formula & system & functional & remark & thermochemical threshold at 0 K [eV] \\
\hline
the gas-phase ion-pair formation e⁻ + RhOCl → RhO⁺ + Cl⁻ + e⁻ & - & ωB97M-V//ωB97X-D3(BJ) & not checked against measurements & 8.23 \\
the gas-phase dissociative electron attachment e⁻ + ZrMeCl2 → ZrCl2 + CH3⁻ & - & CCSD(T)//ωB97X-D3(BJ) & not checked against measurements & 3.11 \\
O⁻ formation from gaseous POI$_{2}$ by electron-induced ion-pair dissociation, leaving PI$_{2}$⁺ & - & r²SCAN-D4//ωB97X-D3(BJ) & not checked against measurements & 11.68 \\
gas-phase dissociative ionization e⁻ + SeEtCl → SeCl⁺ + C2H5 + 2 e⁻ & - & ωB97M-V//ωB97X-D3(BJ) & not checked against measurements & 11.90 \\
electron-induced loss of a singly charged hydrogen cation from gas-phase GaH$_{2}$(NiPr$_{2}$) leaving neutral GaH(NiPr$_{2}$) and 2 free electrons & - & B2GP-PLYP-D3(BJ)//ωB97X-D3(BJ) & not checked against measurements & 16.97 \\
gas-phase dissociative ionization e⁻ + SiMe2F(NHSiMe3) → SiMe2(NHSiMe3)⁺ + F + 2 e⁻ & - & B2GP-PLYP-D3(BJ)//ωB97X-D3(BJ) & not checked against measurements & 12.26 \\
electron-impact cracking of AsFBr$_{2}$ gas to AsFBr⁺ + Br + 2e⁻ & - & CCSD(T)//ωB97X-D3(BJ) & not checked against measurements & 11.29 \\
gas-phase dissociative ionization e⁻ + AlMe2(NMe3) → AlMe(NMe3) + CH3⁺ + 2 e⁻ & - & PBE0-D3(BJ)//ωB97X-D3(BJ) & not checked against measurements & 12.38 \\
gas-phase negative ion formation via e⁻ + TeOF$_{3}$ → TeOF$_{2}$⁻ + F & - & r²SCAN-D4//ωB97X-D3(BJ) & not checked against measurements & -0.03 \\
the gas-phase dissociative ionization e⁻ + Co(OH) → Co + OH⁺ + 2 e⁻ & - & PBE0-D3(BJ)//ωB97X-D3(BJ) & not checked against measurements & 16.41 \\
dissociative electron capture by gaseous BO(OH) to form the BO⁻ anion and neutral OH & - & CCSD(T)//ωB97X-D3(BJ) & not checked against measurements & 3.53 \\
gas-phase F⁺ formation via e⁻ + SF → S + F⁺ + 2e⁻ & - & ωB97M-V//ωB97X-D3(BJ) & not checked against measurements & 21.18 \\
gas-phase ion-pair formation e⁻ + VO(OMe)2 → V(OMe)2⁺ + O⁻ + e⁻ & - & B2GP-PLYP-D3(BJ)//ωB97X-D3(BJ) & not checked against measurements & 11.92 \\
gas-phase negative ion formation via e⁻ + NbCl$_{5}$(AsH$_{3}$) → NbCl$_{4}$(AsH$_{3}$)⁻ + Cl & - & B2GP-PLYP-D3(BJ)//ωB97X-D3(BJ) & not checked against measurements & 0.62 \\
the gas-phase ion-pair formation e⁻ + C2H3Cl → CHClCH⁺ (rearranged) + H⁻ + e⁻ & parent molecule: chloroethylene & CCSD(T)//ωB97X-D3(BJ) & not checked against measurements & 12.08 \\
F⁻ formation from gaseous SiF$_{3}$(NiPr$_{2}$) by electron-induced ion-pair dissociation, leaving SiF$_{2}$(NiPr$_{2}$)⁺ & - & PBE0-D3(BJ)//ωB97X-D3(BJ) & not checked against measurements & 10.23 \\
dissociative electron capture by gaseous ZnCl$_{2}$(AsH$_{3}$) to form the ZnCl$_{2}$⁻ anion and neutral AsH$_{3}$ & - & ωB97M-V//ωB97X-D3(BJ) & not checked against measurements & -0.82 \\
gas-phase ion-pair formation e⁻ + CoCp(CO)(PH3) → CoCp(PH3)⁻ + CO⁺ + e⁻ & - & r²SCAN-D4//ωB97X-D3(BJ) & not checked against measurements; the double hybrid and the other functionals disagree & 15.46 \\
gas-phase dissociative electron attachment e⁻ + BMe2(iPr) → BMe2⁻ + iPr & - & CCSD(T)//ωB97X-D3(BJ) & not checked against measurements & 3.95 \\
the gas-phase dissociative ionization e⁻ + Rh(SiH3)(CO)2 → Rh(CO)2 + SiH3⁺ + 2 e⁻ & - & B2GP-PLYP-D3(BJ)//ωB97X-D3(BJ) & not checked against measurements & 11.05 \\
the gas-phase dissociative electron attachment e⁻ + Cu(OtBu) → Cu⁻ + OtBu & - & r²SCAN-D4//ωB97X-D3(BJ) & not checked against measurements & 1.41 \\
the gas-phase dissociative ionization e⁻ + GaCl2(OH2) → GaCl(OH2)⁺ + Cl + 2 e⁻ & - & PBE0-D3(BJ)//ωB97X-D3(BJ) & not checked against measurements & 10.93 \\
gas-phase dissociative ionization e⁻ + HNEtMe → NEtMe + H⁺ + 2 e⁻ & parent molecule: ethylmethylamine & r²SCAN-D4//ωB97X-D3(BJ) & - & 17.29 \\
the gas-phase dissociative electron attachment e⁻ + AlH2(OEt) → AlH2 + OEt⁻ & - & r²SCAN-D4//ωB97X-D3(BJ) & not checked against measurements & 3.13 \\